r2SCAN+rVV10 gives Mg substituting for Hf at the 180° domain wall on (100) in ferroelectric orthorhombic (Pca2_1) HfO₂ (unflipped tetragonal distortion, zero polar-layer shift across the wall, q = -2, defect at x = 0, y = 0, z = 0 of the nonpolar parent cell, areal density 1/(51 Å²) on the wall) a shortest bond of Mg (at its best place at the wall) of 2.06 Å, a Bader charge of Mg (at its best place at the wall) of 1.78 e, a shortest bond of Mg (in its preferred domain) of 2.04 Å and a Bader charge of Mg (in its preferred domain) of 1.78 e.